Task: estimate the LDA+U result for InCu7O4 (C2/m).
Answer: CBM effective mass 0.24 mₑ

Task: estimate the PBEsol result for Al2ScInN4 (P2/m) (under uniaxial strain of +0.8% in the [001] direction) (remark: doubtful).
Answer: CBM effective mass 0.54 mₑ

Task: estimate the rSCAN result for Zn3S2Se (P3m1) (at 6 GPa).
Answer: CBM effective mass 0.19 mₑ

Task: estimate the r²SCAN result for ScAlN2 (Pna21).
Answer: CBM effective mass 1.27 mₑ

Task: estimate the PBEsol result for Pb2TeO5 (C2/m).
Answer: CBM effective mass 0.64 mₑ

Q: What does AM05 give for KLaNBr (R3m)?
A: The CBM effective mass is 0.44 mₑ.

Q: What does PBEsol give for Mg2CdO3 (Immm) (under biaxial strain of -1.5% in the (001) plane)?
A: The CBM effective mass is 0.27 mₑ.

Q: What does AM05 give for KLaTi2O6 (P4/mmm) (remark: doubtful)?
A: The CBM effective mass is 0.60 mₑ.

Q: What does PBE give for SnSi2O6 (C2/c)?
A: The CBM effective mass is 0.49 mₑ.

Task: estimate the PBEsol result for ordered Sn0.5Ge0.5O2 (P321) (at the lattice parameters of SnSiO4).
Answer: CBM effective mass 0.41 mₑ

Task: estimate the rVV10 result for GaBP2 (P-6m2).
Answer: CBM effective mass 0.36 mₑ

Q: What does r²SCAN give for SnSiGe2O8 (P-1) (+1% biaxial strain in the (001) plane)?
A: The CBM effective mass is 0.28 mₑ.

Q: What does PBEsol give for m-hafnium(IV) oxide (P = 6 GPa)?
A: The CBM effective mass is 1.19 mₑ.

Q: What does GFN1-xTB (tight binding) give for a nanosheet of ZrPtS2Se2 (remark: doubtful)?
A: The CBM effective mass is 0.73 mₑ.

Task: estimate the LDA result for SnMgSiGeN4 (Cm) (under biaxial strain of -1% in the (001) plane).
Answer: CBM effective mass 0.52 mₑ

Q: What does PBEsol give for Na3WN3 (Cc) (under biaxial strain of +1.5% in the (010) plane)?
A: The CBM effective mass is 0.75 mₑ.

Q: What does PBEsol give for Ba2CoSe2O6Cl2 (Pnnm) (-1.5% uniaxial strain along [010]) (remark: doubtful)?
A: The CBM effective mass is 5.49 mₑ.

Q: What does PBE give for Na2TaNbO6 (R3) (-1% biaxial strain in the (0001) plane)?
A: The CBM effective mass is 2.70 mₑ.

Q: What does PBEsol give for GeSiAs2O (Cc)?
A: The CBM effective mass is 0.34 mₑ.

Task: estimate the PBE result for Tl3AsSe2S (Cm) (under uniaxial strain of -1.6% in the [001] direction).
Answer: CBM effective mass 0.46 mₑ

Q: What does PBE give for Ag2CO3 (C2/m) (at 5 GPa) (remark: doubtful: the gap is so narrow that the bands may be inverted)?
A: The CBM effective mass is 0.52 mₑ.

Q: What does PBE+D3 give for Li4AsH (I41/a)?
A: The CBM effective mass is 0.30 mₑ.

Q: What does r²SCAN give for Ga2B3N3P2 (Cm) (P = 5 GPa)?
A: The CBM effective mass is 0.42 mₑ.

Task: estimate the PBEsol result for rutile germanium(IV) oxide (P = 12 GPa).
Answer: CBM effective mass 0.26 mₑ

Q: What does LDA give for In2ScAlO6 (Cm) (under uniaxial strain of -3% in the [100] direction)?
A: The CBM effective mass is 0.29 mₑ.

Q: What does PBEsol give for Mg2LaTe3F (P-6m2)?
A: The CBM effective mass is 0.35 mₑ.

Q: What does PBE give for Ge3N4 (Fd-3m) (on the lattice of Si3N4)?
A: The CBM effective mass is 0.37 mₑ.

Task: estimate the r²SCAN result for pyrochlore indium digermanate (under biaxial strain of +3.6% in the (001) plane).
Answer: CBM effective mass 0.19 mₑ

Task: estimate the rev-vdW-DF2 result for GaB3N3As (Cm) (P = 3 GPa) (remark: doubtful: the gap is so narrow that the bands may be inverted).
Answer: CBM effective mass 0.71 mₑ

Task: estimate the PBE result for cubic ZnIn2S4 (Fd-3m).
Answer: CBM effective mass 0.13 mₑ

Task: estimate the r²SCAN+rVV10 result for MoSeTe (R3m).
Answer: CBM effective mass 0.60 mₑ

Task: estimate the TPSS result for YGaN2 (R-3m).
Answer: CBM effective mass 0.41 mₑ